Calculations on an In atom (neighbours O at 2.07, 2.12, 2.18 and 2.34 Å; nearest metal Ga at 3.28 Å; 2.12 Å from the defect) with the most spin in its sphere at an O vacancy with one H 2.6 Å away (charge 0; as H on metal; the missing O was bonded to 4 In; the metals nearest to the vacant site are In at 2.1 Å, In at 2.2 Å, In at 2.6 Å, In at 2.7 Å and Ga at 3.6 Å) in low-density amorphous structure of InGaZnO₄ at 5.53 grams per cubic centimetre with LAK on r2SCAN geometries (remark: a learned potential made the glass; this form is never the stable one in HSE06) yield a l = 0 component of the spin population in the atom's PAW augmentation sphere of 0.095 electrons, a p component of the local spin magnetization in the PAW sphere of 0.090 electrons and a d contribution to the atomic spin moment inside the PAW sphere of 0.005 electrons.